At the DD-r2SCAN level, a nearest-neighbor Si_Hf–H_i pair in baddeleyite-type HfO2 (in its lowest form at each charge) (remark: not checked against measurements) shows a charge-state -1 relaxation volume, Fermi level pinned to the valence band edge of 10.5 Å³, a ΔV_rel (q = -1, EF = EC) of 9.2 Å³, a gradient of formation energy against tensile biaxial strain, (001) plane, charge -1, p-type limit (EF at VBM) of -99 meV/% and a ∂E_form/∂ε for [100] uniaxial loading with free lateral relaxation, tensile strain positive, charge -1, Fermi energy at the VBM of -119 meV/%.

At the r2SCAN+rVV10 level, the reaction [C4H12NSi]* + Ru(tmm)(CO)3 → [C4H12NSi]Ru(tmm)(CO)2* + CO (Ru(tmm)(CO)3 = tricarbonyl(trimethylenemethane)ruthenium) at a full inhibitor layer of bis(dimethylamino)dimethylsilane (bound by SiMe2(NMe2)2 + H* → SiC4H12N* + C2H7N; 2.0 per nm²) on β-Si3N4(0001) with 6.0 OH and 6.0 NH per nm² (1.50 nm² cell) (remark: not checked against measurements; an unconfirmed saddle; the slab has a lower form) shows an apparent barrier (transition state vs. separated reactants) of 1.52 eV and an Ea from the adsorbed state of 1.90 eV.

At the vdW-DF2 level, tricarbonyl(2,3-dimethylbutadiene)ruthenium adsorbed on Ru(0001), with a quarter layer of O in hcp hollows (2×2) (coverage 0.99 per nm², intact) (remark: at best metastable, as a reacted form is lower in r2SCAN+rVV10) shows a shortest interfacial Ru–Ru bond (adsorbate–surface) of 2.85 angstrom.

At the rev-vdW-DF2 level, the surface step Al(Me-amd)Cl2* → AlCl2* + Me-amd* on the Al/Co-terminated CoAl(110) surface (Me-amd: N,N'-dimethylacetamidinate) shows a dTS(Al-N), breaking bond of 2.71 angstrom, an abs(ν_imag) at the TS, rigid slab of 84 cm^-1, a q_Bader(ads) at the TS of -0.28 e and a zero-point energy correction to the forward activation energy of 0.01 eV.

At the LDA level, Ta,N-codoped t-ZrO2 (P42/nmc) with 12.5% Ta on the cation sublattice and 6.25% N on the anion sublattice (stress-free, one quasi-random Zr28Ta4O60N4 cell) (remark: the same calculation in r2SCAN+rVV10 missed its lab check) shows a relative energy (polar Pca2_1 phase = 0) of 32.5 meV per formula unit.

According to B2GP-PLYP-D3(BJ)//ωB97X-D3(BJ), the gas-phase dissociation GeMe2Et → GeMe2 + C2H5 (remark: not checked against measurements; a structure keeps a stray imaginary mode) has a bond cleavage energy at 0 K of 1.91 eV.

According to LDA, polar orthorhombic (Pca21) Hf0.5Zr0.5O2 with Mg on 6.25% of the cation sites and compensating vacancies on 3.12% of the O sites ((111) film at 0% biaxial strain, one quasi-random Hf15Zr15Mg2O62 cell, single domain, axis 1 the long one and 3 along the polarization as counted from fluorite) (remark: not checked against measurements) has an e33 piezoelectric coefficient of -0.99 C m⁻², an e31 piezoelectric coefficient of -0.19 C m⁻², an e32 piezoelectric coefficient of -1.06 C m⁻², an e15 piezoelectric coefficient of 0.09 C m⁻² and an e24 piezoelectric coefficient of 0.81 C m⁻².

At the r2SCAN+rVV10 level, HfCl4 adsorbed on a full inhibitor layer of 3-hexyne (bound by hexyne + H* → C6H11*; 2.7 per nm²) on a-MoO3 surface (4.1 OH nm⁻²) representing the native oxide of molybdenum (1.46 nm² cell) (remark: one patch of a glass that a learned potential made) shows a shortest distance from the molecule's Hf to the surface's O of 2.17 angstrom, a z-position of the precursor Hf relative to the top heavy atom of the undisturbed layer of -0.5 angstrom and an adsorbate net charge from Bader analysis of -0.08 e.